crystal	case	method	remark	result
non-crystalline Si3N4 with 4.3 surface NH2 and 4.3 surface NH per square nanometer	HfCl4 adsorbed on a full inhibitor layer of benzotriazole (bound by benzotriazole + NH2* → C6H4N3* + NH3; 3.4 per nm²), less one molecule per cell,, surface cell area 1.16 nm², p = 10 Pa	transition-state theory on rev-vdW-DF2//r²SCAN+rVV10	not checked against measurements; one patch of a glass that a learned potential made; the slab has a lower form; with estimated vibrations	lg θeq for molecular adsorption at 250 °C, with no reactions considered -4.3
TiN (100), bare	MoO2Cl2 adsorbed on a full inhibitor layer of trichloro(propyl)silane (bound by Si(nPr)Cl3 → SiC3H7Cl2* + Cl*; 1.7 per nm²), surface cell area 1.78 nm², p = 10 Pa	transition-state theory on r²SCAN+rVV10	not checked against measurements; with estimated vibrations	lg θeq for molecular adsorption at 400 °C, with no reactions considered 0.0
a-SiO2 (4.1 OH/nm²)	MoO2Cl2 adsorbed on a full inhibitor layer of butyl(dimethylamino)dimethylsilane (bound by SiMe2(nBu)(NMe2) + H* → SiC6H15* + C2H7N; 2.1 per nm²), surface cell area 1.45 nm², p = 10 Pa	transition-state theory on rev-vdW-DF2//r²SCAN+rVV10	not checked against measurements; one patch of a glass that a learned potential made; the slab has a lower form; with estimated vibrations	lg θeq for molecular adsorption at 400 °C, with no reactions considered -9.9
bare Cu(111) surface	tetraisopropoxohafnium adsorbed on a full inhibitor layer of aniline (bound by aniline → C6H6N* + ½ H2; 5.4 per nm²), less one molecule per cell,, surface cell area 1.48 nm², p = 10 Pa	transition-state theory on r²SCAN+rVV10	not checked against measurements; with estimated vibrations	lg θeq for molecular adsorption at 250 °C, with no reactions considered -8.5
a-HfO2 (6.7 OH/nm²)	HfCl4 adsorbed on a full inhibitor layer of bis(dimethylamino)dimethylsilane (bound by SiMe2(NMe2)2 + H* → SiC4H12N* + C2H7N; 1.7 per nm²), less one molecule per cell,, surface cell area 1.19 nm², p = 10 Pa	transition-state theory on optB88-vdW//r²SCAN+rVV10	not checked against measurements; one patch of a glass that a learned potential made; with estimated vibrations	lg θeq for molecular adsorption at 250 °C, with no reactions considered 0.0
bare Ru(0001)	(cyclopentadienyl)tris(dimethylamido)hafnium adsorbed on a full inhibitor layer of hexafluoroacetylacetone (enol) (bound by Hhfac → C5HO2F6* + ½ H2; 2.5 per nm²), less one molecule per cell,, 1.57 nm² cell, gas at 10 Pa	transition-state theory on r²SCAN+rVV10	not checked against measurements; with estimated vibrations	lg θeq for molecular adsorption at 250 °C, with no reactions considered 0.0
bare Mo(110)	bis(ethylbenzene)molybdenum adsorbed on a full inhibitor layer of acetylacetone (enol) (bound by Hacac → C5H7O2* + ½ H2; 3.3 per nm²), 1.54 nm² cell, gas at 10 Pa	transition-state theory on r²SCAN+rVV10	not checked against measurements; with estimated vibrations	lg θeq for molecular adsorption at 250 °C, with no reactions considered -8.2
bare W(110) surface	dicarbonyl(methylcyclopentadienyl)(nitrosyl)molybdenum adsorbed on a full inhibitor layer of aniline (bound by aniline → C6H6N* + ½ H2; 2.0 per nm²), surface cell area 1.48 nm², p = 10 Pa	transition-state theory on r²SCAN+rVV10	not checked against measurements; with estimated vibrations	lg θeq for molecular adsorption at 250 °C, with no reactions considered 0.0
bare Pt(111) surface	tetrakis(ethylmethylamido)hafnium adsorbed, surface cell area 1.07 nm², p = 10 Pa	transition-state theory on rev-vdW-DF2//r²SCAN+rVV10	this method missed its lab check on desorption; crowded by its periodic images; its electronic state is in doubt	lg θeq for molecular adsorption at 250 °C, with no reactions considered 0.0
amorphous Si2N2O functionalized with NH2 at 1.7/nm², OH at 3.4/nm² and NH at 3.4/nm²	Mo(CO)6 adsorbed, surface cell area 1.18 nm², p = 10 Pa	transition-state theory on r²SCAN+rVV10	not checked against measurements; one patch of a glass that a learned potential made; the slab has a lower form	lg θeq for molecular adsorption at 250 °C, with no reactions considered -7.8